## rock-salt MgO, (110)-oriented surface, thickness t = 4.5 Å
r2SCAN meta-GGA results
ionization potential: 4.60 eV
measured: MgO (Fm-3m): ionisation energy 9.1 eV (UPS)

## Al3InSb4 (P-43m)
revPBE results
remark: doubtful: it includes the strain energy of another functional's geometry
formation energy: -0.17 eV per atom